{"formula": "Sr3TaNb2O9", "sg": "P-3m1", "xc": "r²SCAN", "formation energy [eV/atom]": -3.11}
{"formula": "Ti2CN", "sg": "R-3m", "xc": "GGA-PBEsol", "formation energy [eV/atom]": -1.48}
{"formula": "InGaSe2", "sg": "P63mc", "xc": "DFT-LDA", "remark": "doubtful: it includes the strain energy of another functional's geometry", "formation energy [eV/atom]": -0.49}
{"formula": "BiSbSeTe2", "sg": "P2/m", "case": "2D sheet, 1L nanosheet", "xc": "r²SCAN+D3(BJ)", "formation energy [eV/atom]": -0.21}